| crystal | space group | case | theory | formation energy from the elements [eV atom⁻¹] | observed |
|---|---|---|---|---|---|
| InI₂F | P6₃/mmc | - | r2SCAN+rVV10 | -1.13 | - |
| SrZnSbH | P3m1 | - | r2SCAN+rVV10 | -0.76 | - |
| aluminium (Al) | P3̄m1 | - | DFT-r2SCAN | 0.01 | - |
| KNa₂PO₄ | Pmn2₁ | - | r2SCAN+rVV10 | -2.41 | - |
| YInP₂Se₆ | P2₁ | - | DFT-r2SCAN | -0.72 | - |
| monoclinic copper germanium sulphide | - | - | DFT-r2SCAN | -0.41 | formation enthalpy -0.3691 eV/atom (298 K, EMF) |
| VIrGe | Pnma | no spin | DFT-r2SCAN | -0.34 | - |
| Zn2NBr | Pna21 | - | DFT-r2SCAN | -0.52 | - |